* Mo4 P6 Ta1 W1 (P1): PBEsol electronic DOS in a window of about ±0.4 eV centered on the Fermi energy 0.434 states/eV per atom
* A15 Ti3Au, substitutional Mo on the Au site (Mo_{Au}), doped with 25% molybdenum: optB86b-vdW electronic DOS in a window of about ±0.4 eV centered on the Fermi energy 1.318 states/eV per atom
* Au8 Sn1 (I4/mmm): MS1 electronic DOS in a window of about ±0.4 eV centered on the Fermi energy 0.331 states/eV per atom
* A15 Nb3In: mBEEF electronic DOS in a window of about ±0.4 eV centered on the Fermi energy 1.260 states/eV per atom
* δ-WN (P-6m2): mBEEF electronic DOS in a window of about ±0.4 eV centered on the Fermi energy 0.503 states/eV per atom
* In5 Pd1 Zr1 (P4/mmm): r2SCAN+SOC electronic DOS in a window of about ±0.4 eV centered on the Fermi energy 0.426 states/eV per atom
* Ag1 Al6 Cu1 Ni2 (P3m1), neutral Al-site vacancy (V_{Al}) (next to 1 Ag, 6 Al and 4 Ni), 40-atom supercell: HSE06 electronic DOS in a window of about ±0.4 eV centered on the Fermi energy 0.172 states/eV per atom
* As4 S3 Sc8 (C2/m), neutral Sc-site vacancy (V_{Sc}) (next to 2 As and 3 S), 30-atom supercell: AM05 electronic DOS in a window of about ±0.4 eV centered on the Fermi energy 0.416 states/eV per atom
* Cu1 F5 Zn1 (C2/c), substitutional O on the F site (O_{F}) (site 1 of 3), 1-in-20 replacement: PBEsol (remark: not the ground state) electronic DOS in a window of about ±0.4 eV centered on the Fermi energy 0.364 states/eV per atom, spin polarization near the Fermi level -1.99 %, net spin magnetisation per cell 5.009 Bohr magnetons, maximum local spin moment 0.782 Bohr magnetons
* Pt3 Se4 Te2 (R3): optB88-vdW electronic DOS in a window of about ±0.4 eV centered on the Fermi energy 0.336 states/eV per atom
* Ge3 La8 Se5 (R-3m), substitutional Cl on the Se site (Cl_{Se}) (site 1 of 3), 1-in-10 replacement: r2SCAN+D3(BJ) electronic DOS in a window of about ±0.4 eV centered on the Fermi energy 0.322 states/eV per atom
* Au2CuSn3 (Cmcm): rev-vdW-DF2 electronic DOS in a window of about ±0.4 eV centered on the Fermi energy 0.383 states/eV per atom
* Ca1 Nb1 O6 Sr2 (P21/c), neutral O-site vacancy (V_{O}) (site 2 of 3), 40-atom supercell: r2SCAN+D3(BJ)-ATM electronic DOS in a window of about ±0.4 eV centered on the Fermi energy 0.759 states/eV per atom
* Cr5 Se2 Te6 (C2/m), neutral Se-site vacancy (V_{Se}), 26-atom supercell: PBEsol electronic DOS in a window of about ±0.4 eV centered on the Fermi energy 0.434 states/eV per atom, spin polarization near the Fermi level 68.87 %, net spin magnetisation per cell 30.04 Bohr magnetons, maximum local spin moment 3.179 Bohr magnetons
* Cu3 O1 Ti3 (Fd-3m): r2SCAN+rVV10 electronic DOS in a window of about ±0.4 eV centered on the Fermi energy 0.856 states/eV per atom
* orthorhombic WP: optB88-vdW electronic DOS in a window of about ±0.4 eV centered on the Fermi energy 0.467 states/eV per atom